tetragonal MoB, (100)-plane biaxial strain: +1.6% by MACE-MPA-0 (machine-learned potential) → frequency of the lowest Γ-point optical mode (negative values denote imaginary frequencies) 132.6 cm⁻¹